When monoclinic AuAgK4As2 (C2/m) is calculated with PET-OMAD-S+D3(BJ) (machine-learned potential), the VRH shear modulus G is 15.35 GPa, the modulus of elasticity (Hill average) is 38.67 GPa, the maximum phonon frequency at Γ (simulation cell) is 233.2 cm⁻¹, the mixing energy relative to K2AgAs and K2AuAs in the Cmcm structure is -2.379 meV/atom, the Poisson's ratio (Voigt–Reuss–Hill average) is 0.260 and the longitudinal acoustic velocity (polycrystalline average) is 3.138 km/s.
We ran PBEsol on Ca6SnGeO2 (Fm-3m) (remark: doubtful) and found that its VRH shear modulus G is 50.00 GPa, its modulus of elasticity (Hill average) is 118.0 GPa, its Poisson's ratio (Voigt–Reuss–Hill average) is 0.180, its longitudinal acoustic velocity (polycrystalline average) is 5.937 km/s, its aggregate shear-wave velocity VS is 3.707 km/s and its Debye temperature (elastic) is 439.6 K.
When rhombohedral YInO3 (yttrium indium oxide) (R32) is calculated with PBEsol, the VRH shear modulus G is 59.69 GPa, the modulus of elasticity (Hill average) is 158.9 GPa, the C11 is 261.0 GPa, the C12 is 137.4 GPa, the C13 is 111.0 GPa and the C33 is 194.2 GPa.
When tetragonal PbCsI2Cl (P4/mmm) is calculated with PET-OMAD-S (machine-learned potential), the VRH shear modulus G is 6.60 GPa, the modulus of elasticity (Hill average) is 17.68 GPa, the maximum phonon frequency at Γ (simulation cell) is 122.2 cm⁻¹, the Poisson's ratio (Voigt–Reuss–Hill average) is 0.339, the longitudinal acoustic velocity (polycrystalline average) is 2.389 km/s and the aggregate shear-wave velocity VS is 1.179 km/s.